Formula  Space group  Theory  Remark  Formation enthalpy [eV/atom]
ZrWC  Pm  r2SCAN+rVV10  doubtful: it includes the strain energy of another functional's geometry  0.03
Al8C3Sn3  No. 12  PW91  doubtful: it includes the strain energy of another functional's geometry  0.21
TaWVP3  Cm  r2SCAN meta-GGA  -  -0.76
intermetallic RhCo2  No. 164  r2SCAN+rVV10  doubtful: it includes the strain energy of another functional's geometry  0.05
ordered Zr0.5Hf0.5O2  No. 5  DFT (PBEsol)  -  -3.25
niobium nickel silicide (NbNiSi)  No. 93  SevenNet-0 (machine-learned potential)  -  -0.20
tantalum oxide (Ta6O13)  No. 12  DFT (PBE)  -  -2.66
B2AlAs3  P3m1  MACE-MPA-0 (machine-learned potential)  -  0.02